Compound	System	Theory	Remark	Enthalpy at 298 K with respect to the infinitely separated reactants [kJ/mol]
product complex of the gas-phase protolysis Rh(cod)Cp + PH3 → Rh(PH2)(cod) + CpH	singlet; cod: 1,5-cyclooctadiene	r2SCAN-D4//ωB97X-D3(BJ)	not checked against measurements	48.2
product complex of the gas-phase ligand exchange Ir(acac)(cod) + Al(CH3)2Cl → Ir(cod)Cl + Al(acac)(CH3)2	singlet; acac: acetylacetonate, cod: 1,5-cyclooctadiene	PW6B95-D3(BJ)//ωB97X-D3(BJ)	not checked against measurements	-172.5
the reactant complex of the gas-phase protolysis MoBr4 + (CH3)2NNH2 → Mo(CH3N(CH3)NH)Br3 + HBr	triplet	PW6B95-D3(BJ)//ωB97X-D3(BJ)	not checked against measurements	-96.7
pre-reaction complex of the gas-phase protolysis PtF6 + H2O2 → Pt(OOH)F5 + HF	multiplicity = 3	PW6B95-D3(BJ)//ωB97X-D3(BJ)	not checked against measurements; strong spin-orbit coupling is left out	-219.0
an intermediate of the gas-phase oxidative addition IrCp + CH4 → IrH(CH3)Cp	triplet, with both the old and the new bonds	PW6B95-D3(BJ)//ωB97X-D3(BJ)	not checked against measurements; strong spin-orbit coupling is left out	-75.6
initial complex of RhH2Cl with AlH3 on the gas-phase ligand-exchange pathway to RhH3 + AlH2Cl	multiplicity: singlet	PW6B95-D3(BJ)//ωB97X-D3(BJ)	not checked against measurements	-212.3
complex between the products SiF(NH2)3 and HF of the gas-phase SiF2(NH2)2 + NH3 protolysis	multiplicity: singlet	PW6B95-D3(BJ)//ωB97X-D3(BJ)	not checked against measurements	49.5
Ta(N(CH3)2)5·N2H4 reactant complex preceding gas-phase protolysis to Ta(N(CH3)2)4(NH2NH) + HN(CH3)2	multiplicity: singlet	PBE0-D3(BJ)//ωB97X-D3(BJ)	not checked against measurements	-47.1
initial complex of Sn(CH3)4 with AlCl3 on the gas-phase ligand-exchange pathway to Sn(CH3)3Cl + Al(CH3)Cl2	multiplicity: singlet	PW6B95-D3(BJ)//ωB97X-D3(BJ)	not checked against measurements	-48.1
product complex of the gas-phase reaction Si(CH3)3(NHSi(CH3)3) + Si(NH2)(OSiH3)3 → Si(CH3)3(NH2) + Si(CH3)3(NHSi(OSiH3)3)	singlet; second reactant: a molecular model of an amino group on oxide; surface modeled: silicon oxynitride	r2SCAN-D4//ωB97X-D3(BJ)	not checked against measurements	-39.6
initial complex of SiH3N(CH3)2 with TiCl4 on the gas-phase ligand-exchange pathway to SiH2ClN(CH3)2 + TiHCl3	multiplicity: singlet	r2SCAN-D4//ωB97X-D3(BJ)	not checked against measurements	-38.1
the product complex of the gas-phase reaction HfCp2Cl2 + Si(OSiH3)3 → HfCp2Cl + SiCl(OSiH3)3	doublet; second reactant: a molecular model of an E′ centre, which is a threefold Si with an unpaired electron; surface modeled: silica	r2SCAN-D4//ωB97X-D3(BJ)	not checked against measurements; strong spin-orbit coupling is left out	-63.4